Task: estimate the HISS result for In5N2P3 (010) (Cm) (3.9 Å thick film).
Answer: electron affinity χ 3.45 eV

Q: What does r2SCAN+rVV10 give for a sheet of Cu2SnCl6 (R3) (2 layers) (remark: doubtful)?
A: The electron affinity χ is 4.83 eV.

Q: What does DFT-HSE06 give for the (010) surface of M-type GdTaO4 (C2/c) (16.5 Å film)?
A: The electron affinity χ is 2.88 eV.

Q: What does HSE03 give for Ba4AsBr5 (100) (Immm) (4.9 Å thick film)?
A: The electron affinity χ is 1.86 eV.

Q: What does rVV10 give for a free-standing 2D crystal of Bi2S2Se (R-3m) (layer count 2)?
A: The electron affinity χ is 5.59 eV.

Task: estimate the DFT-PBEsol result for the (100) face of lanthanum copper sulfide LaCuS2 (Pnma) (7.2 Å thick film).
Answer: electron affinity χ 3.18 eV

Task: estimate the DFT-r2SCAN result for the (100) face of cesium silver cadmium telluride CsAgCdTe2 (I-4m2) (4.6 Å thick film).
Answer: electron affinity χ 3.00 eV

Task: estimate the DFT (LDA) result for HfSnS3Se (110) (Imm2) (15.6 Å thick film).
Answer: electron affinity χ 5.45 eV

Q: What does HSE12 give for the (001) face of rubidium telluride Rb2Te5 (C2/m) (5.1 Å thick film)?
A: The electron affinity χ is 2.44 eV.

Task: estimate the DFT-HSE06 result for In4GaPSb4 (010) (Cm) (6.7 Å thick film).
Answer: electron affinity χ 4.24 eV

Q: What does HSEsol give for a free-standing 2D crystal of SnFBr (P21/m) (layer count 2)?
A: The electron affinity χ is 1.90 eV.

Q: What does HISS give for InGa4P2As3 (100) (I-4m2) (8.0 Å thick film)?
A: The electron affinity χ is 3.81 eV.

Q: What does HISS give for the (101) face of lanthanum silver fluoride LaAgF4 (P4/mmm) (13.2 Å thick film)?
A: The electron affinity χ is 2.42 eV.

Q: What does HSEsol give for a free-standing 2D crystal of calcium manganese iodide Ca2MnI6 (P-31m) (layer count 2)?
A: The electron affinity χ is 2.91 eV.

Q: What does SOGGA give for the (11-20) face of magnesium beryllium phosphide MgBe2P2 (P-3m1) (12.7 Å thick film)?
A: The electron affinity χ is 3.94 eV.

Task: estimate the DFT-r2SCAN result for GaAl4As3Sb2 (100) (I-4m2) (4.2 Å thick film).
Answer: electron affinity χ 3.73 eV

Task: estimate the DFT (LDA) result for the (001) face of rubidium mercury bromide RbHgBr3 (C2/m) (15.3 Å thick film).
Answer: electron affinity χ 3.92 eV

Q: What does HISS give for the (11-20) surface of Cd4HgSTe4 (R3m) (9.0 Å film)?
A: The electron affinity χ is 3.81 eV.

Task: estimate the HISS result for the (11-20) face of rubidium zinc phosphide RbZnP (P63/mmc) (8.1 Å thick film).
Answer: electron affinity χ 1.84 eV

Task: estimate the DFT-r2SCAN result for the (110) face of barium selenide Ba2Se3 (I41md) (6.4 Å thick film).
Answer: electron affinity χ 2.85 eV

Task: estimate the DFT-r2SCAN result for MgAg2GeO4 (100) (I-4) (7.5 Å thick film).
Answer: electron affinity χ 5.16 eV

Task: estimate the DFT-PBEsol result for K3H2F (100) (Immm) (7.7 Å thick film).
Answer: electron affinity χ 0.77 eV

Task: estimate the HSE06+D3(BJ) result for a free-standing 2D crystal of Sb2SSeTe (C2/m) (layer count 2).
Answer: electron affinity χ 4.62 eV

Task: estimate the HISS result for the (010) face of silver indium zirconium telluride AgInZrTe3 (P21/m) (8.2 Å thick film).
Answer: electron affinity χ 4.21 eV